DFT results

GdRh2 in #227
functional: DFT (r2SCAN)
logarithmic volume derivative of the magnetic moment: 0.14
bulk modulus B: 163 GPa

Ca5Al2Sb in #140
functional: DFT (r2SCAN)
logarithmic volume derivative of the magnetic moment: -0.04
bulk modulus B: 32.1 GPa

Ce6Mg23Sb in #225
functional: DFT (r2SCAN)
logarithmic volume derivative of the magnetic moment: 0.26
bulk modulus B: 39.0 GPa

Sr3Zn4Ga2 in C2/m
functional: DFT (r2SCAN)
logarithmic volume derivative of the magnetic moment: 1.05
bulk modulus B: 42.2 GPa